Simulation summary

We ran r2SCAN+rVV10 shifted to the HSE06 gap on C36H16F10O2 [P-1, No. 2] and found that its calculated optical absorption onset relative to Eg is 0.01 eV, its energy at which direct absorption first reaches 10 per micrometre is 2.43 eV, its coefficient of direct absorption for 589 nm light is 0.00 per μm and its photovoltaic efficiency limit of a 0.5 μm film from direct optical transitions is 13.8 %.